First-principles data

Task: estimate the LDA result for wurtzite-structure AlN containing 16.7 at.% beryllium and 16.7 at.% zirconium relative to total cations (stress-free, one quasi-random Al32Be8Zr8N48 cell, lowest unconstrained path found for polarization reversal in 48 formula units) (remark: not checked against measurements).
Answer: energy barrier to polarisation reversal, ΔEb 40.4 meV per formula unit

Q: What does LAK on r²SCAN geometries give for an In atom (bonded to 6 O; 2.63 Å from the defect) at interstitial H (charge -1; as a hydroxyl; nearest metals Ga at 2.4 Å, In at 2.6 Å, In at 2.7 Å, In at 2.8 Å and In at 2.9 Å) in amorphous In-Ga oxide (In:Ga = 3:1) (remark: such values missed their lab check, which had only other elements; a learned potential made the glass; metals trap two of the electrons, and in HSE06 such forms are almost never as stable as charge +1; includes a lasting rearrangement of the glass)?
A: The ¹¹⁵In NMR quadrupolar coupling parameter C_Q is -239 MHz.

Q: What does HISS give for interstitial O near the interface of monoclinic ZrO2(001) on amorphous SiO2 (4.1 Å into the amorphous SiO2 from interface 1, bonded to 2 Si at charge 0, bonded to 2 Si at charge -2, Fermi level at the VBM of monoclinic ZrO2, against O2 molecules) (remark: one site in one model; the defect moves or rebonds away from this site; not checked against measurements)?
A: The formation energy of the defect with charge q = 0 is 1.27 eV and the formation energy of the defect with charge q = -1 is 5.37 eV.

Q: What does HSE06 on r²SCAN geometries give for an O atom (bonded to 2 In and 2 Zn at 1.88 to 2.24 Å) in non-crystalline In-Zn oxide of metal composition In:Zn = 2:1 (defect-free, quenched sample 7) (remark: such values missed their lab check; a learned potential made the glass)?
A: The C_Q(¹⁷O) is -1.30 MHz.

Q: What does harmonic transition-state theory on rev-vdW-DF2 give for bond cleavage in HCOOH* to yield COOH* and H* on Ir(211) with an acetylacetonate adlayer of 1.6 ligands nm⁻² (1.82 nm² cell, acac: acetylacetonate) (remark: this method missed its lab check on clean surfaces' barriers; the layer rearranges into a lower form than its reference; the layer has a lower arrangement that the search missed; counts from the reactant's rearranged layer; the top may be too high, as its layer is in a higher form than the reactant's; the search may have missed a lower arrangement of the layer)?
A: The log10 kf(200 °C) in s⁻¹ is 10.3, the log10 kf(300 °C) in s⁻¹ is 10.6 and the log10 kf(400 °C) in s⁻¹ is 10.9.

Task: estimate the LAK on r²SCAN geometries result for an In atom (bonded to 4 O; 3.61 Å from the defect) at an O vacancy with one H 2.1 Å away (charge -1; as H on metal; the missing O was bonded to 3 In and 1 Zn; the metals nearest to the vacant site are Zn at 1.7 Å, In at 1.7 Å, In at 2.1 Å, In at 2.6 Å and Zn at 3.6 Å) in non-crystalline In–Ga–Zn oxide with [In]:[Ga]:[Zn] = 2:1:2 (remark: such values missed their lab check, which had only other elements; a learned potential made the glass; it may ionize in a larger cell; metals trap two of the electrons, and in HSE06 such forms are almost never as stable as charge +1).
Answer: ¹¹⁵In NMR quadrupolar coupling parameter C_Q -276 MHz

Task: estimate the one-shot HSE06 on r²SCAN+rVV10 orbitals and geometries result for an m-ZrO2 (-101) slab in vacuum (P21/c, 8 cation layers) (with 5 H2O taken up on each face per 35 Å² cell) (remark: not checked against measurements; some molecules are loosely bound and turn easily; sensitive to the arrangement of H; the k-mesh can miss a band edge).
Answer: mean of the top- and bottom-surface EAs 1.44 eV

Q: What does HSE give for the arsenic vacancy with 2 added fluorine atoms near the interface of Al2O3 on As-terminated GaAs(001) (0.7 Å into the GaAs from interface 1, the upper As-terminated (001) face of GaAs against Al2O3) (remark: one site in one model; includes a wider rearrangement of the stack; the defect moves or rebonds away from this site; not checked against measurements)?
A: The Eb relative to 2 free F atoms (positive if bound), at fixed charge q = -1 is 11.26 eV, the Eb relative to 2 isolated F atoms (Eb > 0 if bound), EF at midgap of GaAs is 11.87 eV and the binding energy of 2 F atoms with respect to free atoms, positive for bound, Fermi level at the GaAs conduction-band edge is 11.26 eV.